{"compound": "IrRh (110) surface", "space_group": "Pmmm", "system": "4.4 Å thin film", "method": "MS2", "density of states within about 0.2 eV of the Fermi level [states/eV per atom]": 1.569}